Computed values

In experiments on FeF3 (R-3c), the ordered moment is 4.45 μB (rhombohedral, for Fe, neutron diffraction). We ran r2SCANh on rhombohedral FeF3 and found that its calculated smallest direct gap is 4.435 eV and its largest spin moment on one atom is 4.304 μB.

When TiSnS2Te2 (space group Pm, monoclinic) (at the lattice parameters of SnGeS2Te2) is calculated with optB88-vdW, the density of states within about 0.2 eV of the Fermi level is 0.441 states/eV per atom.

When rhombohedral Sb (-1% (0001) biaxial strain) is calculated with GGA-PBE (remark: doubtful), the density of states within about 0.2 eV of the Fermi level is 0.111 states/eV per atom.

We ran LAK on half-Heusler CoTiSb and found that its volume is 17.3 Å³ per atom.

When unstrained K0.5Bi0.5TiO3 (alloy, P4mm) is measured, the optical gap is 3.01 eV (ceramic, direct-gap Tauc plot, UV-visible Tauc plot). We ran PBEsol+U on KBiTi2O6 (space group C2/m) (on the lattice of KBiZr2O6) and found that its calculated smallest direct gap is 2.784 eV.

We ran PET-OMAD-S (machine-learned potential) on ordered Ta0.5Nb0.5W (space group Pm, monoclinic) and found that its energy relative to the P2/m order is -2.844 meV/atom.

When VTaTi2Ge2Si6 (space group C2, monoclinic) (-3% uniaxial strain parallel to [010]) is calculated with GGA-PBEsol, the lattice constant a is 8.588 Å, the lattice constant b is 7.985 Å, the lattice constant c is 4.777 Å, the density is 6.503 g/cm³, the mean distance to the nearest neighbour is 2.527 Å and the shortest distance from Si to its first shell of neighbours is 2.496 Å.

When GaCa6N5 (space group P6_3/mcm, hexagonal) (at the lattice parameters of Sr6GaN5) is calculated with GGA-PBE (remark: doubtful), the hole mass (harmonic mean over directions) is 2.591 m_e.